Simulation summary

When the O vacancy in rutile germanium dioxide (charge +1, spin 1/2, about C2v symmetry, nucleus: Ge with 5 O at 1.82 to 1.90 Å, with the most spin, mean of 2 alike) is calculated with DFT-HSE06 (remark: this charge is never the stable one; the isotropic part lacks core polarization), the isotropic ⁷³Ge hyperfine constant is -185 MHz and the ⁷³Ge anisotropic hf coupling A_aniso (A∥ = A_iso + 2A_aniso) is -6.49 MHz.
When the Si vacancy neighboring interstitial H in zinc-blende Si0.5Ge0.5 in F-43m (an ordered alloy, charge -2, spin 1/2, about Cs symmetry, nucleus: Ge with 4 Si at 2.41 to 2.43 Å, 4.17 Å from the atom with the most spin, mean of 2 alike) is calculated with DD-PBE0 on HSE06 geometries (remark: the isotropic part lacks core polarization), the isotropic ⁷³Ge hyperfine constant is -9.24 MHz and the ⁷³Ge anisotropic hf coupling A_aniso (A∥ = A_iso + 2A_aniso) is -1.65 MHz.
We ran DD-PBE0 on HSE06 geometries on a lattice vacancy neighboring interstitial F in diamond-cubic germanium (at the measured lattice, charge -2, spin 1/2, about C1 symmetry, nucleus: Ge with 4 Ge at 2.46 to 2.52 Å, 2.52 Å from the atom with the most spin) (remark: probably depends on the cell's size; sensitive to the k-mesh; rough, as it's sensitive to the k-mesh; the isotropic part lacks core polarization) and found that its isotropic ⁷³Ge hyperfine constant is -19.6 MHz and its ⁷³Ge anisotropic hf coupling A_aniso (A∥ = A_iso + 2A_aniso) is -2.47 MHz.
When C on Si's site next to Ge on Si's site in α-quartz SiO2 in P3221 (charge +1, spin 1/2, about C1 symmetry, nucleus: Ge with 4 O at 1.71 to 1.82 Å, part of the defect, 4.14 Å from the atom with the most spin) is calculated with r2SCAN on HSE06 geometries (remark: the isotropic part lacks core polarization), the isotropic ⁷³Ge hyperfine constant is 0.14 MHz and the ⁷³Ge anisotropic hf coupling A_aniso (A∥ = A_iso + 2A_aniso) is -0.03 MHz.